Computed values

## SrTiSi2O7 in Cmcm
r²SCAN results
static dielectric constant: 9.6

## B5P2AsBi2 in C2, under 20 GPa pressure
r²SCAN results
static dielectric constant: 12.2

## RaSr2Se3 (radium strontium selenide) in P-3m1, +2% isotropic strain within the (11-20) plane
r2SCAN+D3(BJ)-ATM results
static dielectric constant: 11.7

## Na2La4Ta2S11O in P1
r²SCAN results
static dielectric constant: 26.5

## BaSrBi2S5 (barium strontium bismuth sulfide) in Cm
r²SCAN results
static dielectric constant: 52.1

## KYO2 (potassium yttrium oxide) in P6_3/mmc
r2SCAN+D3(BJ)-ATM results
static dielectric constant: 12.5

## CsC2O2 in C2/m, -2.4% axial strain in the [010] direction
PBEsol results
static dielectric constant: 6.5

## InSbF6 in C2/m
r²SCAN results
static dielectric constant: 9.6

## Ba3Sc4O9 (barium scandium oxide) in R-3m
PBEsol results
static dielectric constant: 30.7

## BeCd3S4 in P-43m, +1% biaxial strain in the (001) plane, other dimensions held
r²SCAN results
static dielectric constant: 9.3

## Ba4Hf3TiO12 (barium hafnium titanium oxide) in Amm2
r²SCAN results
static dielectric constant: 35.0

## BaCaOS in P6_3mc
PBEsol+U results
static dielectric constant: 10.1